Calculated properties

Formula	Symmetry	Functional	D_calc [g/cm3]	ΔE vs. competing phases [meV/atom]	Cohesive energy (E_coh) [eV atom⁻¹]	Fermi-level density of states [per eV per atom]
V4W3Al	Pmmm	r2SCAN meta-GGA	11.29	51	5.91	0.62